{"compound": "Al2MoO9Sr3", "space_group": "No. 164", "system": "neutral Sr vacancy (V_{Sr}) (site 2 of 2), calculated in a cell of 45 atoms", "method": "DFT-HSE06", "calculated largest gap near E_F [eV]": 2.124, "calculated HOMO-LUMO energy gap ΔE_HL [eV]": 0.565, "net magnetic moment of the simulation cell (spin only) [μ_B]": 2, "maximum site-projected spin moment [μ_B]": 0.440}
{"compound": "La6In2Al", "space_group": "P31m", "system": "neutral Al-on-In antisite, 27-atom cell, from the pure elements", "method": "SOGGA", "ΔE_f [eV]": 0.5}